When PtSeTe [P3m1] is calculated with rev-vdW-DF2, the calculated band gap is 0.00 eV.